Within HSE06 on r2SCAN geometries, an O atom (bonded to 2 Ga and 1 Zn; 3.15 Å from the defect) at an O vacancy holding one H (charge +1; as H on metal; the missing O was bonded to 1 In, 1 Ga and 1 Zn; nearest metals Zn at 1.8 Å, In at 2.2 Å, Ga at 2.7 Å, Zn at 3.3 Å and Zn at 3.7 Å) in amorphous 1:3:2 indium-gallium-zinc oxide (remark: such values missed their lab check; a learned potential made the glass) is found to have a ¹⁷O NMR quadrupolar coupling parameter C_Q of 5.75 MHz. Within optB88-vdW//rev-vdW-DF2, the reaction H2* + F* → HF* + H* on Mo(111) (remark: the same calculation in rev-vdW-DF2 missed its lab check; only an estimate, as no saddle converged) is found to have an Ea relative to separately adsorbed reactants of 0.72 eV. SiH3(NMe2) adsorbed on amorphous InGaZnO4 with 6.9 OH per nm² (coverage 0.86 per nm², intact) was studied in r2SCAN+rVV10 (remark: not checked against measurements; partly dissociated, with a bond stretched by over 18%; one small patch, and a learned potential made the glass; the surface is metastable, as it has a lower form), where its adsorption energy E_ads (negative = exothermic) equals -1.33 eV. gaseous Sn(acac)⁺ (singlet, cation of: (acetylacetonato)tin) was studied in ωB97X-D3(BJ), where its Sn–O interatomic distance (central atom to ligand) equals 2.037 Å and its O–Sn–O valence angle equals 86 deg. Within rev-vdW-DF2//r2SCAN+rVV10, the reaction Hf(NMe2)4 → Hf(NMe2)3* + NMe2* (Hf(NMe2)4 = tetrakis(dimethylamido)hafnium) at a full inhibitor layer of (diethylamino)trimethylsilane (bound by SiMe3(NEt2) → SiC7H18N* + ½ H2; 2.0 per nm²) on clean W(110) (supercell area of 1.48 nm²) (remark: not checked against measurements; other bonds change too; the inhibitors move aside, over an unknown barrier) is found to have an energy change of reaction from isolated reactants to adsorbed products of 1.14 eV. One triplet O2 molecule in porous methylated silica glass (SiCOH) containing two CH3 groups per three Si (modeled by Si27C18O45H54) (at the migration bottleneck of one glass model, centred 2.62 Å from the nearest atom before gas insertion, tightest contact 2.75 Å from guest O to host H) was studied in r2SCAN+rVV10 (remark: not checked against measurements; the glass is a bond-switching model; the search can miss sites where the gas takes an electron or reacts; a lower path may be missing; the top is approximate, as no saddle converged), where its energy barrier for permeation from the gas phase to the highest saddle point on the most favourable path through the glass equals -0.18 eV, its energy barrier for diffusion along the easiest path through the glass (highest point minus lowest-energy site) equals 0.04 eV and its change in the permeation barrier due to zero-point motion equals 0.01 eV. Within PBE0-D3(BJ)//ωB97X-D3(BJ), the gas-phase reaction Mo(CO)5 + Si(NH2)(OSiH3)3 → MoH(NHSi(OSiH3)3)(CO)5 (second reactant: a molecular model of an amino group on oxide; surface modeled: silicon oxynitride) (remark: not checked against measurements) is found to have a ΔH‡(298 K) relative to separated reactants on the singlet surface of 81.2 kJ mol⁻¹. Within transition-state theory on rev-vdW-DF2//r2SCAN+rVV10, the reaction Hf(NMe2)4 → C8H23HfN4* + H* (by C-H scission; Hf(NMe2)4 = tetrakis(dimethylamido)hafnium) at a full inhibitor layer of 3-hexyne (bound by hexyne → C6H9* + ½ H2; 3.4 per nm²) on clean Co(0001) (in-plane cell area 1.47 nm², pressure of the gas 10 Pa) (remark: not checked against measurements; a higher saddle may lie on the way; with estimated vibrations) is found to have an Arrhenius activation energy for reaction from the adsorbed state (250 °C) of 2.24 eV, a log10 of the forward rate constant from the adsorbed state (s⁻¹) at 250 °C of -11.7 and a log10 of the fraction of impinging molecules that react at 250 °C of -25.6. Within ωB97M-V//r2SCAN+rVV10, adsorbed SiCl4 on clean AlN(10-10) (molecularly adsorbed at 1.08 per nm²) (remark: not checked against measurements; at best metastable, as a reacted form is lower in r2SCAN+rVV10) is found to have an adsorption energy E_ads (negative = exothermic) of -0.84 eV. Within DD-PBE0 on HSE06 geometries, a N atom occupying an O lattice site paired with a Si atom occupying a Hf lattice site in baddeleyite-type hafnia (charge +2, spin 1/2, on the O site with 3 Hf at a mean 2.08 Å, about C1 symmetry, nucleus: N with 1 O at 1.36 Å, 1 Si at 1.82 Å and 1 Hf at 2.22 Å, part of the defect and with the most spin) (remark: the sign means little, as η is near 1) is found to have a ¹⁴N quadrupole coupling constant e²qQ/h of -5.12 MHz. the gas-phase dissociative electron attachment e⁻ + ZrCpF3 → ZrCpF2 + F⁻ was studied in ωB97M-V//ωB97X-D3(BJ) (remark: not checked against measurements), where its thermodynamic threshold energy at 0 K equals 3.10 eV. CH3CCH* dissociation to CH3CC* + H* on Ni-terminated δ-Ni2Si(100) (cell axes ordered b < a < c) was studied in optB88-vdW//rev-vdW-DF2 (remark: the same calculation in rev-vdW-DF2 missed its lab check), where its forward barrier Ea,fwd, referenced to the adsorbed reactant equals 1.07 eV and its ETS relative to the gas-phase reactant equals -0.81 eV. Cu2HfIn in Fm-3m, No. 225 was studied in r2SCAN meta-GGA (remark: not checked against measurements), where its Cu s contribution to the projected density of states at the Fermi level equals 5 %, its percentage Cu p character of the projected density of states at the Fermi level equals 5 %, its Cu d-orbital share of the PDOS at EF equals 14 %, its Hf s contribution to the projected density of states at the Fermi level equals 6 %, its percentage Hf p character of the projected density of states at the Fermi level equals 1 % and its Hf d-orbital share of the PDOS at EF equals 55 %. silicon-doped wurtzite AlN (12.5% of the cation sites) with 4.17% compensating cation vacancies (fully relaxed Al40Si6N48 supercell, one special quasi-random structure) was studied in r2SCAN meta-GGA (remark: the same calculation in r2SCAN+rVV10 missed its lab check), where its kt² equals 6.4 %. A C atom (bonded to O and Cr; one of 5 alike) of intact adsorbed Cr(CO)6 on clean Si(100)-p(2×2) surface with asymmetric dimers (surface concentration Γ = 0.85 nm⁻²) was studied in r2SCAN+rVV10, where its bond distance R(C–O) equals 1.15 Å, its bond distance R(C–Cr) equals 1.89 Å and its vertical position with respect to the top non-H surface atom prior to adsorption equals 2.1 Å. Interstitial P in ordered Hf0.5Zr0.5O2 in P21, No. 4 (chemically ordered alloy, growth conditions giving the lowest formation energy, Δμ(P) = 0 eV with respect to elemental P) was studied in r2SCAN with HSE06 band edges (remark: a lower state may be missing; an unsure finite-size correction; not checked against measurements), where its charge-state +5 formation energy (EF at the VB maximum) equals -9.35 eV and its charge-state +4 formation energy (EF at the VB maximum) equals -5.97 eV. The reaction Cl* + H* → HCl(g) (recombinative desorption) at the two atoms of one dimer (Si-Cl and Si-H) on H-passivated Si(001)-2×1, except at the reaction site, with a single P atom in the closest non-bonded top-layer site of the same type (no H bonded to P, surface unit cell of 2.36 nm²) was studied in rev-vdW-DF2//r2SCAN+rVV10 (remark: r2SCAN+rVV10 missed its lab check on barriers; a bare dimer is flat rather than buckled in some state; a lower path may exist; no saddle was found), where its forward activation energy equals 2.79 eV and its overall kinetic barrier for reaction and desorption (largest cumulative climb between any state and a later one) equals 2.79 eV. Within r2SCAN+rVV10, a Zr atom (in C4H13N2OZr; bonded to 2 N and O, and to 2 O of the surface) of the adsorbed product of the step O-Zr(NMe2)3* + H2O → O-Zr(NMe2)2(OH)* + HNMe2 (earlier: Zr(NMe2)4 binds at O-H and loses NMe2 as HNMe2) on (101)-oriented α-cristobalite SiO2 with a single-silanol surface concentration of 4.9 × 10¹⁴ cm⁻² (surface concentration Γ = 0.61 nm⁻²) (remark: the product may have lower forms) is found to have a smallest bond length d(Zr–N) of 2.02 Å, a largest bond length d(Zr–N) of 2.12 Å, a bond distance R(Zr–O) of 2.07 Å, a minimum Zr–O bond distance to the substrate of 1.97 Å, a maximum bond length r_max(Zr–O_surf) of 2.43 Å and a vertical position with respect to the top non-H surface atom prior to adsorption of 1.2 Å. Within r2SCAN meta-GGA, an O atom (bonded to 3 In and 1 Ga at 2.10 to 2.36 Å) in amorphous 3:1:2 indium-gallium-zinc oxide (pristine structure from quench run 4) (remark: such values missed their lab check; a learned potential made the glass) is found to have a ¹⁷O NMR quadrupolar coupling parameter C_Q of -3.33 MHz and a quadrupole asymmetry parameter η of 0.50. Within HSE06 hybrid DFT, a Fe atom occupying a Zn lattice site in ZnO (zinc(II) oxide) (charge +1, spin 5/2, about C3v symmetry, nucleus: O with 4 Zn at 1.96 to 2.00 Å, 3.21 Å from the atom with the most spin) is found to have a ¹⁷O principal hyperfine coupling constant (smallest in magnitude) of -0.04 MHz, a principal component of A(¹⁷O) with the second-largest magnitude of 0.76 MHz, a ¹⁷O HFC principal value Aii (greatest in magnitude) of 0.76 MHz and an A_iso^core(¹⁷O) of -0.02 MHz. H2 adsorbed on O-bound (ethylcyclopentadienyl)ruthenium fragment from the reaction of (EtCp)2Ru with surface O-H (byproduct EtCpH) on amorphous TiO2 having 4.1 OH per nm² (in-plane cell area 1.46 nm², pressure of the gas 10 Pa) was studied in transition-state theory on r2SCAN+rVV10 (remark: not checked against measurements; includes a rearrangement of the surface; one patch of a glass that a learned potential made; the adsorbed molecule has a nearly broken bond), where its base-10 logarithm of the equilibrium fractional coverage of the intact adsorbate at 250 °C, without reactions equals -7.9. HF-induced splitting of SiF3-OSi(OSiH3)3 (SiO2 model cluster) at its Si–O bond with H3O⁺ as co-reactant under aqueous conditions (3 additional explicit water molecules, 1 M preassociated etchant, associative pathway) was studied in PBE0-D3(BJ)/SMD//B3LYP-D4 (remark: this method missed its lab check; in ωB97M-V/SMD it lies below a neighboring minimum, so is no barrier from that side), where its Gibbs energy ΔG of transition state 3 (hydrogen transfer step) with respect to infinitely separated reactants at 25 °C equals 34.9 kJ mol⁻¹. Within PBEsol on rescaled r2SCAN geometries, a freestanding NW (wire axis ∥ [100], D = 0.95 nm) of RuAl (ruthenium aluminide) in Pm-3m, No. 221 (16-atom Al8Ru8 repeat unit, axial transport at 300 K) (remark: not checked against measurements; functionals differ widely on its moments) is found to have a ballistic conductance for a Fermi level shift of -0.2 eV of 13.8 G₀, a ballistic conductance for a Fermi level shift of -0.1 eV of 12.4 G₀, a ballistic conductance for a Fermi level shift of +0.1 eV of 12.6 G₀ and a ballistic conductance for a Fermi level shift of +0.2 eV of 11.1 G₀. Within r2SCAN+rVV10, PhSH adsorbed on bare TiN(100) (molecularly adsorbed at 0.86 per nm²) is found to have a deformation energy of the substrate of 0.07 eV, a deformation energy of the adsorbate of 0.01 eV, an interaction energy of the strained adsorbate and surface in the distortion/interaction analysis of -1.28 eV and an adsorption energy contribution from nonlocal vdW correlation of -0.58 eV.